Relaxed structures from a DFT study of CO2 adsorbed on bare θ-TaN(0001), ending in Ta

They can include metastable forms and reference structures, such as a clean host or a free molecule. Learned potentials proposed many of the starting structures, and made any amorphous part.

A slab (CN36O2Ta48), relaxed in r2SCAN+rVV10 with the first 36 atoms held:
87
Lattice="10.1499 0 0 -5.0749 8.79 0 0 0 26" pbc="T T F"
Ta 0 0 5
Ta 5.075 0 5
Ta 2.537 1.465 5
Ta 7.612 1.465 5
Ta 0 2.93 5
Ta 5.075 2.93 5
Ta -2.537 4.395 5
Ta 2.537 4.395 5
Ta 0 5.86 5
Ta 5.075 5.86 5
Ta -2.537 7.325 5
Ta 2.537 7.325 5
N 3.383 0 6.44
N 8.458 0 6.44
N 0.846 1.465 6.44
N 5.921 1.465 6.44
N -1.692 2.93 6.44
N 3.383 2.93 6.44
N 0.846 4.395 6.44
N 5.921 4.395 6.44
N -1.692 5.86 6.44
N 3.383 5.86 6.44
N -4.229 7.325 6.44
N 0.846 7.325 6.44
Ta 0 0 7.88
Ta 5.075 0 7.88
Ta 2.537 1.465 7.88
Ta 7.612 1.465 7.88
Ta 0 2.93 7.88
Ta 5.075 2.93 7.88
Ta -2.537 4.395 7.88
Ta 2.537 4.395 7.88
Ta 0 5.86 7.88
Ta 5.075 5.86 7.88
Ta -2.537 7.325 7.88
Ta 2.537 7.325 7.88
N 3.385 0 9.323
N 8.455 -0.001 9.326
N 0.845 1.466 9.322
N 5.922 1.462 9.326
N 3.387 2.929 9.321
N 8.456 2.927 9.329
N 0.845 4.394 9.324
N 5.922 4.395 9.322
N -1.692 5.859 9.324
N 3.382 5.861 9.323
N 0.844 7.322 9.325
N 5.918 7.328 9.321
Ta 10.144 0.006 10.768
Ta 2.544 1.466 10.763
Ta 7.611 1.462 10.779
Ta -0.001 2.928 10.771
Ta 5.083 2.928 10.768
Ta 2.541 4.395 10.762
Ta 7.611 4.394 10.771
Ta -0.003 5.855 10.771
Ta 5.073 5.866 10.763
Ta -2.539 7.328 10.762
Ta 2.532 7.325 10.774
Ta 0.002 8.785 10.774
N 3.384 -0.001 12.173
N 8.449 0 12.191
N 0.859 1.469 12.175
N 5.925 1.457 12.191
N 3.401 2.928 12.175
N 8.453 2.922 12.202
N 0.853 4.397 12.172
N 5.918 4.409 12.175
N -1.694 5.868 12.172
N 3.382 5.86 12.173
N 0.833 7.303 12.198
N 5.91 7.339 12.175
Ta 2.55 1.47 13.638
Ta 0.066 2.938 13.641
Ta 5.062 2.934 13.637
Ta 2.578 4.391 13.629
Ta -2.563 4.457 13.641
Ta 5.073 5.873 13.638
Ta -2.562 7.358 13.629
Ta -5.065 8.78 13.637
Ta 7.606 1.453 13.732
Ta -0.025 5.816 13.658
Ta 2.515 7.289 13.657
Ta -0.02 8.753 13.657
C 8.413 2.853 15.096
O -1.079 3.99 15.354
O 7.912 1.978 15.875

A slab (CN36O2Ta48), relaxed in r2SCAN+rVV10 with the first 36 atoms held:
87
Lattice="10.1499 0 0 -5.0749 8.79 0 0 0 26" pbc="T T F"
Ta 0 0 5
Ta 5.075 0 5
Ta 2.537 1.465 5
Ta 7.612 1.465 5
Ta 0 2.93 5
Ta 5.075 2.93 5
Ta -2.537 4.395 5
Ta 2.537 4.395 5
Ta 0 5.86 5
Ta 5.075 5.86 5
Ta -2.537 7.325 5
Ta 2.537 7.325 5
N 3.383 0 6.44
N 8.458 0 6.44
N 0.846 1.465 6.44
N 5.921 1.465 6.44
N -1.692 2.93 6.44
N 3.383 2.93 6.44
N 0.846 4.395 6.44
N 5.921 4.395 6.44
N -1.692 5.86 6.44
N 3.383 5.86 6.44
N -4.229 7.325 6.44
N 0.846 7.325 6.44
Ta 0 0 7.88
Ta 5.075 0 7.88
Ta 2.537 1.465 7.88
Ta 7.612 1.465 7.88
Ta 0 2.93 7.88
Ta 5.075 2.93 7.88
Ta -2.537 4.395 7.88
Ta 2.537 4.395 7.88
Ta 0 5.86 7.88
Ta 5.075 5.86 7.88
Ta -2.537 7.325 7.88
Ta 2.537 7.325 7.88
N 3.386 0.001 9.326
N 0.845 1.462 9.324
N 5.92 1.461 9.33
N 3.383 2.93 9.323
N 8.458 2.927 9.322
N 0.844 4.393 9.325
N 5.92 4.395 9.322
N -1.691 5.86 9.323
N 3.381 5.859 9.322
N -4.229 7.326 9.325
N 0.844 7.327 9.327
N 3.382 8.788 9.329
Ta 5.073 0 10.78
Ta 2.538 1.468 10.77
Ta 7.612 1.461 10.771
Ta -0.003 2.922 10.763
Ta 5.077 2.93 10.768
Ta -2.535 4.396 10.761
Ta 2.537 4.391 10.762
Ta -0.004 5.862 10.768
Ta 5.076 5.863 10.762
Ta -2.536 7.328 10.767
Ta 2.534 7.321 10.771
Ta 5.073 8.788 10.773
N 3.364 0.003 12.188
N 0.849 1.455 12.188
N 5.922 1.474 12.196
N -1.69 2.935 12.172
N 3.386 2.942 12.184
N 0.836 4.38 12.179
N 5.921 4.405 12.178
N 3.384 5.842 12.17
N -1.689 5.865 12.178
N -4.222 7.328 12.191
N 0.84 7.317 12.196
N 3.389 8.783 12.209
Ta 2.545 1.427 13.642
Ta 7.637 1.563 13.649
Ta 5.051 2.971 13.641
Ta 7.582 4.397 13.624
Ta 5.079 5.854 13.635
Ta -2.545 7.32 13.644
Ta 2.569 7.26 13.632
Ta 0.026 2.927 13.655
Ta 2.535 4.402 13.653
Ta -0.023 5.814 13.669
Ta -5.054 8.787 13.658
Ta 0.012 8.78 13.698
O 0.805 4.377 14.826
C 6.695 0.01 14.913
O 8.038 0.008 15.153

A slab (CN36O2Ta48), relaxed in rev-vdW-DF2 with the first 36 atoms held:
87
Lattice="10.1844 0 0 -5.0922 8.8199 0 0 0 26.0884" pbc="T T F"
Ta 0 0 5.017
Ta 5.092 0 5.017
Ta 2.546 1.47 5.017
Ta 7.638 1.47 5.017
Ta 0 2.94 5.017
Ta 5.092 2.94 5.017
Ta -2.546 4.41 5.017
Ta 2.546 4.41 5.017
Ta 0 5.88 5.017
Ta 5.092 5.88 5.017
Ta -2.546 7.35 5.017
Ta 2.546 7.35 5.017
N 3.394 0 6.462
N 8.487 0 6.462
N 0.849 1.47 6.462
N 5.941 1.47 6.462
N -1.698 2.94 6.462
N 3.395 2.94 6.462
N 0.849 4.41 6.462
N 5.941 4.41 6.462
N -1.698 5.88 6.462
N 3.394 5.88 6.462
N -4.243 7.35 6.462
N 0.849 7.35 6.462
Ta 0 0 7.907
Ta 5.092 0 7.907
Ta 2.546 1.47 7.907
Ta 7.638 1.47 7.907
Ta 0 2.94 7.907
Ta 5.092 2.94 7.907
Ta -2.546 4.41 7.907
Ta 2.546 4.41 7.907
Ta 0 5.88 7.907
Ta 5.092 5.88 7.907
Ta -2.546 7.35 7.907
Ta 2.546 7.35 7.907
N 0.847 1.472 9.351
N 5.939 1.466 9.352
N -1.698 2.941 9.353
N 3.395 2.938 9.352
N 0.847 4.412 9.355
N 5.943 4.409 9.353
N -1.696 5.881 9.364
N 3.397 5.88 9.351
N -4.24 7.349 9.354
N 0.846 7.346 9.355
N -1.699 8.816 9.355
N 3.394 8.819 9.352
Ta -0.001 0.003 10.798
Ta 2.544 1.47 10.801
Ta 7.634 1.468 10.8
Ta -0.004 2.947 10.803
Ta 5.093 2.936 10.8
Ta -2.545 4.41 10.811
Ta 2.549 4.411 10.798
Ta -0.001 5.88 10.82
Ta 5.1 5.88 10.803
Ta -2.545 7.349 10.82
Ta 2.546 7.348 10.801
Ta -0.005 8.811 10.804
N 3.388 0.006 12.226
N 0.837 1.483 12.213
N 5.93 1.452 12.218
N 3.393 2.936 12.21
N 8.487 2.926 12.22
N 0.859 4.406 12.224
N 5.928 4.403 12.22
N 3.412 5.876 12.213
N 0.857 7.347 12.226
N 5.932 7.357 12.224
N 3.391 8.818 12.21
N -1.699 5.878 12.25
Ta 5.096 0.005 13.674
Ta 10.155 0.027 13.669
Ta 2.535 1.491 13.682
Ta 7.626 1.451 13.68
Ta 0.015 2.914 13.684
Ta 5.082 2.92 13.68
Ta 2.583 4.398 13.669
Ta 7.614 4.367 13.701
Ta 5.062 5.88 13.684
Ta 2.57 7.352 13.682
Ta 0.048 5.838 13.784
Ta -2.606 7.371 13.784
C -1.816 5.673 15.299
O -0.538 5.609 15.714
O -2.512 6.747 15.714

A slab (CN36O2Ta48), relaxed in vdW-DF2 with the first 36 atoms held:
87
Lattice="10.427 0 0 -5.2135 9.03 0 0 0 26.7098" pbc="T T F"
Ta 0 0 5.136
Ta 5.214 0 5.136
Ta 2.606 1.505 5.136
Ta 7.82 1.505 5.136
Ta 0 3.01 5.136
Ta 5.214 3.01 5.136
Ta -2.606 4.515 5.136
Ta 2.606 4.515 5.136
Ta 0 6.02 5.136
Ta 5.213 6.02 5.136
Ta -2.606 7.525 5.136
Ta 2.606 7.525 5.136
N 3.475 0 6.616
N 8.689 0 6.616
N 0.869 1.505 6.616
N 6.083 1.505 6.616
N -1.738 3.01 6.616
N 3.475 3.01 6.616
N 0.869 4.515 6.616
N 6.083 4.515 6.616
N -1.738 6.02 6.616
N 3.475 6.02 6.616
N -4.345 7.525 6.616
N 0.869 7.525 6.616
Ta 0 0 8.095
Ta 5.214 0 8.095
Ta 2.606 1.505 8.095
Ta 7.82 1.505 8.095
Ta 0 3.01 8.095
Ta 5.214 3.01 8.095
Ta -2.606 4.515 8.095
Ta 2.606 4.515 8.095
Ta 0 6.02 8.095
Ta 5.213 6.02 8.095
Ta -2.606 7.525 8.095
Ta 2.606 7.525 8.095
N 0.867 1.507 9.572
N 6.08 1.501 9.573
N -1.739 3.011 9.575
N 3.476 3.008 9.573
N 0.867 4.517 9.577
N 6.085 4.514 9.575
N -1.737 6.021 9.587
N 3.478 6.02 9.572
N -4.341 7.524 9.576
N 0.866 7.521 9.576
N -1.74 9.026 9.576
N 3.474 9.029 9.573
Ta -0.001 0.003 11.054
Ta 2.605 1.505 11.057
Ta 7.816 1.504 11.056
Ta -0.005 3.019 11.061
Ta 5.214 3.006 11.056
Ta -2.605 4.516 11.072
Ta 2.61 4.516 11.054
Ta -0.002 6.021 11.083
Ta 5.223 6.02 11.061
Ta -2.605 7.523 11.083
Ta 2.607 7.523 11.057
Ta -0.006 9.021 11.062
N 3.467 0.007 12.509
N 0.855 1.52 12.493
N 6.072 1.486 12.5
N 3.475 3.006 12.492
N 8.684 2.998 12.504
N 0.882 4.514 12.508
N 6.074 4.504 12.504
N -1.741 6.015 12.534
N 3.496 6.015 12.493
N 0.88 7.521 12.509
N 6.075 7.536 12.508
N 3.472 9.028 12.492
Ta 5.222 0.014 14.001
Ta 10.393 0.027 13.998
Ta 2.599 1.526 14.012
Ta 7.808 1.488 14.01
Ta 0.021 2.971 14.011
Ta 5.205 2.992 14.01
Ta 2.647 4.5 13.998
Ta 7.793 4.467 14.049
Ta 5.169 6.019 14.011
Ta 2.629 7.529 14.012
Ta 0.074 5.973 14.136
Ta -2.684 7.566 14.136
C -1.876 5.78 15.688
O -0.58 5.739 16.08
O -2.561 6.881 16.08

A slab (CN36O2Ta48), relaxed in rev-vdW-DF2 with the first 36 atoms held:
87
Lattice="10.1844 0 0 -5.0922 8.8199 0 0 0 26.0884" pbc="T T F"
Ta 0 0 5.017
Ta 5.092 0 5.017
Ta 2.546 1.47 5.017
Ta 7.638 1.47 5.017
Ta 0 2.94 5.017
Ta 5.092 2.94 5.017
Ta -2.546 4.41 5.017
Ta 2.546 4.41 5.017
Ta 0 5.88 5.017
Ta 5.092 5.88 5.017
Ta -2.546 7.35 5.017
Ta 2.546 7.35 5.017
N 3.394 0 6.462
N 8.487 0 6.462
N 0.849 1.47 6.462
N 5.941 1.47 6.462
N -1.698 2.94 6.462
N 3.395 2.94 6.462
N 0.849 4.41 6.462
N 5.941 4.41 6.462
N -1.698 5.88 6.462
N 3.394 5.88 6.462
N -4.243 7.35 6.462
N 0.849 7.35 6.462
Ta 0 0 7.907
Ta 5.092 0 7.907
Ta 2.546 1.47 7.907
Ta 7.638 1.47 7.907
Ta 0 2.94 7.907
Ta 5.092 2.94 7.907
Ta -2.546 4.41 7.907
Ta 2.546 4.41 7.907
Ta 0 5.88 7.907
Ta 5.092 5.88 7.907
Ta -2.546 7.35 7.907
Ta 2.546 7.35 7.907
N 3.397 0.001 9.357
N 0.848 1.468 9.355
N 5.941 1.467 9.362
N 3.395 2.941 9.354
N 8.486 2.937 9.354
N 0.847 4.409 9.356
N 5.941 4.411 9.355
N -1.697 5.88 9.354
N 3.393 5.88 9.354
N -4.244 7.351 9.356
N 0.847 7.352 9.358
N 3.394 8.818 9.36
Ta 5.09 0.001 10.814
Ta 2.546 1.474 10.805
Ta 7.639 1.466 10.809
Ta -0.003 2.933 10.799
Ta 5.094 2.94 10.805
Ta -2.544 4.411 10.799
Ta 2.546 4.407 10.798
Ta -0.003 5.884 10.804
Ta 5.093 5.883 10.8
Ta 2.543 7.347 10.809
Ta -2.545 7.353 10.802
Ta 5.09 8.818 10.808
N 3.374 0.004 12.222
N 0.851 1.463 12.226
N 5.942 1.476 12.239
N -1.695 2.944 12.217
N 3.395 2.952 12.223
N 0.839 4.398 12.22
N 5.941 4.419 12.219
N -1.693 5.885 12.219
N 3.393 5.864 12.215
N 0.844 7.346 12.239
N -4.236 7.352 12.229
N 3.403 8.814 12.246
Ta 2.557 1.436 13.681
Ta 7.656 1.551 13.696
Ta 0.023 2.936 13.698
Ta 5.072 2.976 13.685
Ta 2.546 4.422 13.69
Ta 7.608 4.405 13.667
Ta -0.018 5.84 13.706
Ta 5.095 5.876 13.681
Ta -2.549 7.34 13.686
Ta 2.574 7.306 13.681
Ta -5.058 8.817 13.698
Ta 0.004 8.81 13.736
O 0.81 4.392 14.878
C 6.666 0.01 15.002
O 7.985 0.011 15.285

A slab (CN36O2Ta48), relaxed in vdW-DF2 with the first 36 atoms held:
87
Lattice="10.427 0 0 -5.2135 9.03 0 0 0 26.7098" pbc="T T F"
Ta 0 0 5.136
Ta 5.214 0 5.136
Ta 2.606 1.505 5.136
Ta 7.82 1.505 5.136
Ta 0 3.01 5.136
Ta 5.214 3.01 5.136
Ta -2.606 4.515 5.136
Ta 2.606 4.515 5.136
Ta 0 6.02 5.136
Ta 5.213 6.02 5.136
Ta -2.606 7.525 5.136
Ta 2.606 7.525 5.136
N 3.475 0 6.616
N 8.689 0 6.616
N 0.869 1.505 6.616
N 6.083 1.505 6.616
N -1.738 3.01 6.616
N 3.475 3.01 6.616
N 0.869 4.515 6.616
N 6.083 4.515 6.616
N -1.738 6.02 6.616
N 3.475 6.02 6.616
N -4.345 7.525 6.616
N 0.869 7.525 6.616
Ta 0 0 8.095
Ta 5.214 0 8.095
Ta 2.606 1.505 8.095
Ta 7.82 1.505 8.095
Ta 0 3.01 8.095
Ta 5.214 3.01 8.095
Ta -2.606 4.515 8.095
Ta 2.606 4.515 8.095
Ta 0 6.02 8.095
Ta 5.213 6.02 8.095
Ta -2.606 7.525 8.095
Ta 2.606 7.525 8.095
N 3.478 0.001 9.578
N 0.868 1.503 9.577
N 6.083 1.502 9.585
N 3.475 3.011 9.577
N 8.688 3.006 9.577
N 0.867 4.513 9.579
N 6.083 4.516 9.577
N -1.737 6.02 9.577
N 3.473 6.02 9.577
N -4.345 7.526 9.579
N 0.868 7.526 9.581
N 3.474 9.028 9.584
Ta 5.212 0.001 11.072
Ta 2.607 1.51 11.062
Ta 7.82 1.498 11.07
Ta -0.004 3.002 11.057
Ta 5.217 3.011 11.063
Ta -2.604 4.515 11.058
Ta 2.605 4.513 11.057
Ta -0.003 6.023 11.062
Ta 5.214 6.024 11.057
Ta -2.604 7.528 11.058
Ta 2.602 7.522 11.069
Ta 5.211 9.028 11.066
N 3.456 0.007 12.502
N 0.872 1.497 12.508
N 6.084 1.514 12.525
N 3.479 3.028 12.506
N 8.688 3.003 12.506
N 0.857 4.5 12.506
N 6.083 4.526 12.502
N -1.732 6.026 12.502
N 3.471 6.008 12.504
N -4.333 7.527 12.509
N 0.861 7.519 12.526
N 3.483 9.019 12.537
Ta 2.624 1.466 14.009
Ta 7.846 1.61 14.038
Ta 0.028 2.996 14.033
Ta 5.185 3.058 14.014
Ta 2.612 4.529 14.025
Ta 7.781 4.511 14
Ta -0.028 5.972 14.04
Ta 5.219 6.019 14.013
Ta -2.609 7.513 14.015
Ta 2.647 7.469 14.02
Ta -5.151 9.025 14.026
Ta -0.005 9.018 14.068
O 0.824 4.497 15.221
C 6.799 0.011 15.326
O 8.11 0.017 15.66
